DFT results

formula, symmetry, system, method, remark, result
gas-phase reaction NiCl2 + HBr → NiBrCl + HCl, -, -, r²SCAN-D4//ωB97X-D3(BJ), the same calculation in ωB97M-V missed its lab check on activation energies; the saddle lies below the separated products, enthalpic barrier at 298 K from infinitely separated reactants along the triplet reaction path -41.2 kJ mol⁻¹
titanium dioxide, "P42/mnm, No. 136", "(111)-oriented surface, rutile type, stepped cut, cell 5.46 Å × 10.69 Å (102°), 15.3 Å slab, the Ti atom lying 0.75 Å below the outermost atom", r²SCAN, "may depend on the slab's thickness; the clean faces are a reconstruction, which may need heat to form", net Bader charge 2.29 e; d_min(Ti-O) 1.79 Å
reaction Ni(iPr-dad)2* → Ni(iPr-dad)* + iPr-dad* on Al/Ni-terminated NiAl(110) precovered with 4.9 C2H5 per nm², -, "1.64 nm² cell, iPr-dad: 1,4-diisopropyl-1,4-diazabutadiene", optB88-vdW//rev-vdW-DF2, the same calculation in rev-vdW-DF2 missed its lab check on clean surfaces' barriers; a lower path may have been missed, activation energy from the adsorbed reactant 2.37 eV; ETS relative to the gas-phase reactant 1.21 eV
an O vacancy with 2 N in place of 2 O beside it near the interface of amorphous ZrO2 on amorphous Al2O3, -, 0.1 Å into the amorphous Al2O3 from interface 1, HISS, one site in one model; includes a wider rearrangement of the stack; a lower structure may be missing; involves a charge at which two N have bonded as N2 or its anion; a nearby site is lower; a lower state of another sort isn't counted; not checked against measurements, "ΔE of passivation exchanging atoms with molecular N2 and O2 (negative means exothermic), EF = midgap of amorphous ZrO2 7.92 eV"
monoclinic HfO2, P21/c, "Nb on Hf's site next to Sc on Hf's site, charge +1, spin 1/2, about C1 symmetry, nucleus: Sc with 7 O at 2.12 to 2.28 Å, part of the defect, 2.19 Å from the atom with the most spin", DD-PBE0 on HSE06 geometries, -, spin density integrated over the atom's Voronoi cell -0.007 electrons
amorphous SiO2 slab with an areal density of 4.1 OH per nm², -, "etch step (*O)3Si(OH) + HF(g) + NH3(g) → (*O)3SiF + H2O(g) + NH3(g) (HF replacing OH, with NH3 as the proton's relay), Si site with initial Si–O bond lengths of 1.59, 1.61, 1.64 and 1.65 Å, cell area 1.45 nm²", HSE06-D3(BJ)//r²SCAN+rVV10, "not checked against measurements; a proton is already shared or passed in the adsorbed state; one patch of a glass that a learned potential made; one site of one small amorphous model; the surface is metastable, as it has a lower form", "joint adsorption energy of both molecules prior to reaction, with negative values for bound states -1.75 eV"
otherwise H-covered diamond(001)-2×1, -, "reaction PH3(g) → PH2* + H* (dissociative adsorption) at the two atoms of one dimer (bare C and bare C), 1.01 nm² surface cell", HSE06-D3(BJ)//r²SCAN+rVV10, r2SCAN+rVV10 missed its lab check on barriers; a lower path may exist, "activation barrier relative to the adsorbed state 0.34 eV; saddle-point energy relative to the separated reactants 0.06 eV; reverse barrier 3.45 eV; maximum uphill energy along the reaction pathway, from any state to any later one 0.34 eV"
the reaction Rh(CH2CHCH2)3* → Rh(CH2CHCH2)2(CH2CHCH)* + H* on Rh(211) precovered with 11.2 H per nm², -, 1.78 nm² cell, harmonic transition-state theory on r²SCAN+rVV10//rev-vdW-DF2, "the same calculation in rev-vdW-DF2 missed its lab check on clean surfaces' barriers; any barrier to entering the layer is left out; only an estimate, as no saddle converged; the slab's lower magnetic state isn't used; may be too fast, as any rise to the separated fragments isn't counted", decadic logarithm of the reactive sticking coefficient at 300 °C in the absence of blocking by the layer 0.0
a-In–Ga–Zn–O with cation ratio In:Ga:Zn = 2:1:2, -, "O atom (neighbours Ga at 1.96 Å (which has 3 O), Ga at 2.06 Å (5 O), In at 2.16 Å (5 O), Zn at 2.16 Å (5 O); 4.1 Å from the defect) at an O vacancy holding one H (charge 0; as H on metal; the missing O was bonded to 2 Ga and 1 Zn; nearest metals Ga at 1.7 Å, Zn at 1.9 Å, Ga at 2.3 Å, Zn at 3.0 Å and In at 3.4 Å)", LAK on r²SCAN geometries, not checked against measurements; a learned potential made the glass; it may ionize in a larger cell; this form is never the stable one in HSE06, contact hyperfine parameter for O-17 -72.4 MHz; oxygen-17 principal hyperfine parameter A of smallest magnitude -62.9 MHz; intermediate-magnitude ¹⁷O A-tensor principal component -62.9 MHz; oxygen-17 principal hyperfine parameter A of largest magnitude -91.6 MHz
amorphous In-Ga oxide (In:Ga = 1:1), -, "O atom (neighbours Ga at 1.85 Å (which has 4 O), In at 2.00 Å (5 O), In at 2.03 Å (5 O); 2.68 Å from the defect) at an O vacancy holding one H (charge +1; as H on metal; the missing O was bonded to 3 In and 1 Ga; nearest metals Ga at 1.9 Å, In at 2.3 Å, In at 2.6 Å, In at 2.7 Å and Ga at 3.6 Å)", r²SCAN ΔSCF, "not checked against measurements; a learned potential made the glass; without the cell's charged background, about 0.2 eV higher per unit of positive charge", ΔBE(O 1s) relative to the O mean in the defect-free film 0.40 eV
supported Zn_5 cluster on a single layer of WS2, -, most stable of the structures adsorbed flat, r²SCAN+rVV10, -, "shortest intracluster Zn–Zn distance 2.54 Å; shortest bond length to surface S 2.98 Å; net atomic charge summed over the cluster, Bader method 0.48 e; net Hirshfeld spin moment of the cluster 0.0 μ_B; adhesion energy from a single-point free-cluster reference at the supported geometry (positive if bound) 1.53 eV"
silicon-I, -, "interstitial rhodium atom, charge +1, spin 1, about Td symmetry, nucleus: Si with 4 Si at 2.33 to 2.35 Å, 4.82 Å from the atom with the most spin, mean of 4 alike", r²SCAN on HSE06 geometries, -, spin density integrated over the atom's Voronoi cell 0.001 electrons
the reaction Zr(MeCp)2* → Zr(MeCp)* + (MeCp)* on Al-terminated D023-ZrAl3(110), -, -, harmonic transition-state theory on rev-vdW-DF2, this method missed its lab check on barriers, "log10(k1/s⁻¹), forward step, T = 200 °C 4.9; log10(k1/s⁻¹), forward step, T = 300 °C 6.3; log10(k1/s⁻¹), forward step, T = 400 °C 7.3; common logarithm of the rate constant of the back reaction in s⁻¹ per site, at 300 °C and unit coverages 1.9"
[Zr(C5HF6O2)(OH)3(H2O)] species in an aqueous medium, -, "distorted octahedral, singlet, ligand bound by 2 carbonyl O; ligand, in any protonation state: hexafluoroacetylacetonate", ωB97M-V/SMD//B3LYP-D4 with no outer waters, -, highest occupied molecular orbital (HOMO) energy -9.757 eV; E_LUMO (possibly a diffuse state) -0.589 eV; Gibbs energy of solvation in a continuum solvent -102.2 kJ mol⁻¹; molecular dipole moment 7.98 D
bare Pt(111), -, "ordered monolayer of the phosphonic acid C12H11O3P (R-PO(OH)2 → RPO3H* + ½ H2, R = biphenyl-4-yl), 5 molecules per nm², 2 per cell", r²SCAN+rVV10 on rev-vdW-DF2 geometries, not checked against measurements, surface work function prior to functionalisation 5.83 eV
clean Cu(111) surface after addition of 4.6 S/nm², -, "recoil ejection of S from the surface, outermost S atom with 3 S-Cu bonds to the surface, 4.938 eV recoil along the outward surface normal, 0.66 nm² cell, 0 K, single trajectory", r²SCAN molecular dynamics, -, restoring force on the sulfur atom at t = 9.9 fs 3.42 eV/Å; restoring force on the sulfur atom at t = 22.65 fs 3.25 eV/Å; restoring force on the sulfur atom at t = 41.25 fs 1.45 eV/Å; restoring force on the sulfur atom at t = 66.42 fs 0.83 eV/Å; restoring force on the sulfur atom at t = 108.89 fs 0.31 eV/Å
zirconium disilicide, "Cmcm, No. 63", bismuth atom occupying a zirconium lattice site, r²SCAN, not checked against measurements, dissolution energy of Bi with elemental bulk Bi and Zr as reference states 5.89 eV
Ta-site Si in amorphous TaB2, -, unweighted average over sites, PBEsol on r²SCAN geometries, not checked against measurements; a learned potential made the glass, substitution energy relative to bulk Si and bulk Ta 2.91 eV
bare Mo(110), -, "band of the up-and-down vibration of H bonded to three Mo (mixed with the in-plane vibration of H bonded to three Mo; one mode per cell) at the reacting site after the step NMe2* → MeN=CH2* + H* (earlier: NMe2 is adsorbed alone), 1.1 nm² cell", GGA-PBEsol, such values missed their lab check in r2SCAN+rVV10; the product may have lower forms, harmonic frequency 1235 cm^-1
gas-phase reaction BCl3 + PH3 → BCl2PH2 + HCl, -, -, ωB97X-D3(BJ), -, "ΔS‡(298 K, 1 bar) relative to separated reactants on the singlet surface -130.4 J/(mol K); ZPE(TS) − ΣZPE(isolated reactants) for the singlet path -2.7 kJ mol⁻¹"
a-HfO2/a-In3GaZn2O8 stack, -, Hf atom (bonded to 7 O at 2.05 to 2.52 Å; 4.7 Å from the defect's centre; 0.7 Å into the amorphous HfO2 from the interface) at an O vacancy with added H (charge +3; 1.1 Å into the amorphous In3GaZn2O8 from the interface) in a stack, r²SCAN ΔSCF on HSE06 geometries, atoms' shifts narrowly missed their lab check; one small model of the interface; includes a wider rearrangement of the stack; atoms move off their sites; the passivant doesn't stay bonded at the defect; the frozen core made Hf's shifts 21% too large in test molecules, change in the same atom's Hf 4f binding energy on introducing the defect 0.59 eV
bare Co(0001), -, "Si atom (in SiH; bonded to H, and to 3 Co of the surface) of the adsorbed product of the step SiH3* → SiH2* + H* (earlier: SiH4 dissociates at its bond to H), coverage 1.19 per nm²", r²SCAN ΔSCF on r²SCAN+rVV10 geometries, "its lab check passed, but had no case like this; the product may have lower forms", "Si 2p3/2 binding energy (referenced to the Fermi level, calibrated to one measured line) 99.27 eV"
(100) facet of LiF, -, "ligand transfer F* + ZrCl4 → Cl* + ZrFCl3, which hands Cl to a top Li atom (originally bonded to 5 F), 1.18 nm² surface cell", r²SCAN+rVV10, this method missed its lab check on barriers; no saddle was found, activation barrier relative to the adsorbed state 1.09 eV
α-quartz GeO2, P3121, Rh on Ge's site, r²SCAN, -, "shortest Rh–O separation, defect charge +2 1.68 Å; Rh dopant offset from the lattice site at q = +2 0.30 Å; shortest Rh–O separation, defect charge +1 1.80 Å; Rh dopant offset from the lattice site at q = +1 0.35 Å; shortest Rh–O separation, defect charge 0 1.88 Å; Rh dopant offset from the lattice site at q = 0 0.49 Å"